DFT results

[r2SCAN+D3(BJ)+SOC] HfVS4 (C2/m, #12): magnetic moment = 0.17 μB/atom
[DFT (PBEsol)] Mg7CuO8 (R-3m), at 10 GPa: magnetic moment = 0.06 μB/atom
[DFT (r2SCAN)] Co4PdNi (Cm, #8): magnetic moment = 1.41 μB/atom
[hybrid DFT (HSE06)] Ni3Pt (P63/mmc), on the lattice of Ni3Fe: magnetic moment = 0.74 μB/atom [experiment: unstrained Ni0.75Pt0.25 (alloy): saturation moment per atom 0.44 μB]
[PBEsol+SOC] HoTeH (P-6m2, #187) (remark: not the ground state): magnetic moment = 1.26 μB/atom
[WC] LaCr4Se8 (R-3m, #166), spins ferromagnetic: magnetic moment = 0.85 μB/atom
[r2SCAN+SOC] MnPt9Au2 (P4/mmm, #123), -1.5% biaxial strain in the (100) plane: magnetic moment = 0.40 μB/atom
[hybrid DFT (HSE06)] RbCo3O6 (C2/m, #12), -1% biaxial strain in the (010) plane: magnetic moment = 0.20 μB/atom